According to r2SCAN on r2SCAN+rVV10 geometries, a surface N atom (bonded to 2 H and Ga, and to Mo of the adsorbate; 0.1 Å above the adsorbate-free surface's top heavy atom) beside intact adsorbed MoO2Cl2 on GaN (10$\bar{1}$0) face with all top gallium sites singly occupied by NH$_{2}$ and all top nitrogen sites singly occupied by hydrogen (areal coverage of 1.01 per square nanometer) has a Q$_{Bader}$ of N (ground state) of -1.39 e and a Bader charge of N with the core hole (hole charge included) of -1.30 e. According to r2SCAN on r2SCAN+rVV10 geometries, an N atom (in a molecule with no bond to the surface; bonded to 2 N; accepting an H bond from O) of intact adsorbed benzotriazole on α-cristobalite SiO2(101) with 2.4 OSiMe3 and 2.4 OH per nm² (coverage 0.61 per nm²) (remark: one of several forms of this termination) has a Q$_{Bader}$ of N (ground state) of -0.12 e, a Bader charge of N with the core hole (hole charge included) of -0.39 e and an adsorbate Bader electron gain in the core-hole state (overstates charge transfer) of 0.10. At the r2SCAN level, an O$_\text{N}$-Sc$_\text{Al}$ pair in 2H-AlN (charge state +1) shows an average net Bader charge of 2 nitrogen atoms at a distance of 3.8 Å from the defect centre of -2.39 e. According to r2SCAN on r2SCAN+rVV10 geometries, an N atom (bonded to 2 C and Ta; one of 5 alike) of intact adsorbed Ta(NMe2)5 on ZrO$_{2}$($\bar{1}$11) (monoclinic, hydroxylated, bridging OH at 4.5 nm⁻²) (areal coverage of 0.75 per square nanometer) (remark: at best metastable, as a reacted form is lower; a bond of the surface opens) has a Q$_{Bader}$ of N (ground state) of -1.24 e, a Bader charge of N with the core hole (hole charge included) of -1.18 e, an adsorbate Bader electron gain in the core-hole state (overstates charge transfer) of 0.10 and a range of initial-state N 1s core-level shifts among like atoms (max − min) of 0.36 eV. According to r2SCAN on r2SCAN+rVV10 geometries, an N atom (in C11H24HfN3, which has no bond to the surface; bonded to H, 2 C and Hf; donating 2 H bonds to O) of reacted HfCp(NMe2)3 (turned into C11H24HfN3 (with H from the slab, with no bond to the surface)) on TiN(111), with a full layer of O in the places of the next N, and H on one O in three (coverage 0.62 per nm²) (remark: an idealized termination; other products may be lower; the hole is probably overscreened in this small cell; a charge-transfer final state, so the main line may lie higher) has a Bader charge of N with the core hole (hole charge included) of -1.26 e and an adsorbate Bader electron gain in the core-hole state (overstates charge transfer) of 0.53. At the r2SCAN level, an excess nitrogen atom in a-W$_{4}$N (in one cell, at the highest saddle of the easiest endless path, with nearby atoms W 1.96, W 2.00, W 2.04, W 2.12 Å away) (remark: a learned potential made the glass) shows a Bader charge on N of -1.46 e, an est. partial vol. of N of 7.7 Å3 and a max. displacement u$_{max}$ of the host atoms (reached by W) of 0.39 Å. According to r2SCAN on r2SCAN+rVV10 geometries, an N atom (bonded to 2 C and Zr; one of 3 alike) of intact adsorbed Zr(NEtMe)4 on am-Al$_{2}$O$_{3}$ with a surface OH concentration of 7.2 per nm² (areal coverage of 0.45 per square nanometer) (remark: one small patch, and a learned potential made the glass; the surface is metastable, as it has a lower form; at best metastable, as a reacted form is lower; a bond of the surface opens) has a Q$_{Bader}$ of N (ground state) of -1.26 e, a Bader charge of N with the core hole (hole charge included) of -1.21 e, an adsorbate Bader electron gain in the core-hole state (overstates charge transfer) of 0.10 and a range of initial-state N 1s core-level shifts among like atoms (max − min) of 0.27 eV. At the r2SCAN level, an excess nitrogen atom in a-Ti$_{35}$Si$_{22}$N$_{43}$ (in one cell, at the most stable site, with nearby atoms Si 1.69, Ti 1.98, Ti 2.04, Ti 2.11 Å away) (remark: a learned potential made the glass) shows a Bader charge on N of -1.87 e, an est. partial vol. of N of 7.4 Å3, a shift in the cell's net magnetic moment on N addition of -0.70 μB and a max. displacement u$_{max}$ of the host atoms (reached by Ti) of 0.41 Å. At the r2SCAN on r2SCAN+rVV10 geometries level, an N atom (in H3N2; bonded to 2 H and N, and to In of the surface) of the adsorbed product of the step N2H4 → NHNH2* + H* (N2H4 dissociates at a bond to H) on pristine InP(110) (areal coverage of 0.68 per square nanometer) (remark: the product may have lower forms) shows a Q$_{Bader}$ of N (ground state) of -0.88 e, a Bader charge of N with the core hole (hole charge included) of -1.02 e and an adsorbate Bader electron gain in the core-hole state (overstates charge transfer) of 0.39. According to r2SCAN on r2SCAN+rVV10 geometries, an N atom (in H8NSi3; bonded to 3 Si) of the adsorbed product of the step N-H* + SiH3(NSi2H6) → N-SiH2(NSi2H6)* + H2 on β-Si$_{3}$N$_{4}$(0001) (6.0 NH$_{2}$/nm², 6.0 NH/nm²) (areal coverage of 0.67 per square nanometer) (remark: the product may have lower forms) has a Q$_{Bader}$ of N (ground state) of -2.32 e, a Bader charge of N with the core hole (hole charge included) of -1.74 e and an adsorbate Bader electron gain in the core-hole state (overstates charge transfer) of 0.12. According to r2SCAN on r2SCAN+rVV10 geometries, an N atom (bonded to 2 C and Hf; one of 4 alike) of intact adsorbed Hf(NEt2)4 on hydroxylated monoclinic HfO2(-111), with 2.3 terminal OH and 2.3 bridging OH per nm² (coverage 0.57 per nm²) (remark: at best metastable, as a reacted form is lower) has a Q$_{Bader}$ of N (ground state) of -1.28 e, a Bader charge of N with the core hole (hole charge included) of -1.20 e, an adsorbate Bader electron gain in the core-hole state (overstates charge transfer) of 0.12 and a range of initial-state N 1s core-level shifts among like atoms (max − min) of 0.61 eV. At the r2SCAN level, an excess nitrogen atom in a-Ru$_{72}$B$_{28}$ (one simulation cell, preferred (lowest-energy) site, with Ru at 1.95, 1.99, 1.99, 2.02, 2.15 Å) (remark: a most stable site has a host atom moved to another place, and a lower one may have been missed; a learned potential made the glass) shows a Bader charge on N of -1.00 e, an est. partial vol. of N of 6.8 Å3 and a max. displacement u$_{max}$ of the host atoms (reached by B) of 2.41 Å.